DFT results

Within r²SCAN, Ba3Tb2IrO9 (P-3m1) (remark: 4f levels left out) is found to have a hull distance of 0.0 meV atom⁻¹, a mass per unit volume of 7.57 g/cm^3, a total mag. moment w/o 4f contribution of 0.00 μB per formula unit and a formation energy E$_{f}$ calculated with spin–orbit coupling (SOC) of -2.794 eV per atom.
C$_{26}$H$_{28}$Cl$_{2}$CuN$_{4}$Se$_{4}$ (P-1, #2) was studied in r2SCAN+rVV10, where its enthalpy of formation equals -0.03 eV per atom.
ZnMn2Te4 (Fd-3m) was studied in r2SCAN+rVV10, where its Zn 3d electron count per atom (filled states) equals 10, its zinc 3d band centre (filled states only, Fermi level at zero) equals -7.43 eV, its Mn 3d electron count per atom (filled states) equals 5.4, its manganese 3d band centre (filled states only, Fermi level at zero) equals -3.56 eV, its Te 5s electron count per atom (filled states) equals 1.9 and its tellurium 5s band centre (filled states only, Fermi level at zero) equals -11.39 eV.
Within r2SCAN shifted to the HSE06 gap, Ba$_{2}$AsF$_{7}$ (C2/c, #15) is found to have a lowest photon energy with direct absorption coefficient α$_{dir}$ ≥ 1 μm⁻¹ of 7.04 eV, a calculated absorption threshold measured from the band-gap energy of 0.06 eV, a lowest photon energy with direct absorption coefficient α$_{dir}$ ≥ 10 μm⁻¹ of 7.18 eV, an α at 589 nm (direct transitions only) of 0.00 per μm and an ideal PCE at 0.5 μm absorber thickness (direct transitions only) of 0.0 %.